First-principles data

Calculations on Hf<sub>2</sub>Mo<sub>3</sub>N<sub>6</sub>W [P3m1, trigonal] (+1.6% uniaxial strain along [0001], other dimensions held) with r²SCAN+rVV10 yield a DOS within ~0.4 eV of E<sub>F</sub> of 0.392 states/eV per atom.